First-principles data

formula	system	theory	remark	result
2×1-reconstructed clean Si(001)	reaction PH3(g) → PH2* + H* (dissociative adsorption) at neighbouring atoms of two dimers in one row (bare Si and bare Si), 2.36 nm² cell	r2SCAN+rVV10	not checked against measurements	adsorption energy before reaction (negative if bound) -1.30 eV
α-cristobalite SiO$_{2}$(101) with single silanols (one OH per surface Si) at 4.9 per nm²	reaction O-HfCl3* + H2 → O-HfHCl2* + HCl (co-reactant's ligand exchange; following O-H* + HfCl4 → O-HfCl3* + HCl; the grafted Hf is bonded to one O and one OH of the surface), 1.63 nm² cell	ωB97M-V//r2SCAN+rVV10	not checked against measurements	adsorption energy before reaction (negative if bound) -0.09 eV; reaction energy (from the separated reactants to the separated products) 1.87 eV; reaction energy (from the separated reactants to the adsorbed products, before desorption) 1.62 eV; desorption energy of the gaseous product 0.24 eV
otherwise H-covered 4H-SiC(0001)	reaction C2H4(g) → C2H4* (addition to dangling bonds; one C atom bonds to the bare site) at a bare Si atom, a neighbouring Si bears H, 0.98 nm² cell	ωB97M-V//r2SCAN+rVV10 with a CCSD(T) cluster correction	not checked against measurements	adsorption energy before reaction (negative if bound) -0.21 eV; reaction energy (from the separated reactants to the product) -0.98 eV
(OH + H)/Si$_{0.5}$Ge$_{0.5}$(100) (one Si–OH and one Ge–H per dimer, alternate sides of the row)	etch step (*Ge)(*GeH)(*Si)Si(OH) + HF(g) → (*Ge)(*GeH)(*Si)SiF + H2O(g) (HF replacing OH), at the Si that starts bonded to O at 1.66, Si at 2.36, Ge at 2.40 and Ge at 2.47 Å, whose 1.66 Å bond breaks, 1.22 nm² cell	HSE06-D3(BJ)//r2SCAN+rVV10 with a CCSD(T) cluster correction	not checked against measurements; one random arrangement of the alloy	adsorption energy before reaction (negative if bound) -0.59 eV; reaction energy (from the separated reactants to the separated products) -0.38 eV; reaction energy (from the separated reactants to the adsorbed products, before desorption) -0.66 eV; desorption energy of the gaseous product 0.28 eV
clean strained-Ge (001) surface (2×1, −1.5% in-plane strain)	reaction AsH3(g) → AsH2* + H* (dissociative adsorption) at the two atoms of one dimer (bare Ge and bare Ge), 2.48 nm² cell	rev-vdW-DF2//r2SCAN+rVV10	not checked against measurements	adsorption energy before reaction (negative if bound) -0.62 eV; reaction energy (from the separated reactants to the product) -1.37 eV